Computed values

compound & symmetry & case & functional & volume [Å³/atom] \\
\hline
PdAu2In4 & R-3m & - & r2SCAN+rVV10 & 21.9 \\
ordered Ba0.5Sr0.5Mg2InGa & Amm2 & - & PET-MAD-S 1.6 (machine-learned potential) & 27.0 \\
HfZr2PbO8 & I-42m & P = 10 GPa & SevenNet-l3i5 (machine-learned potential) & 11.3 \\
ordered KBa0.5Sr0.5I3 & R3 & biaxially strained by -0.5% in the (0001) plane & r²SCAN & 50.5 \\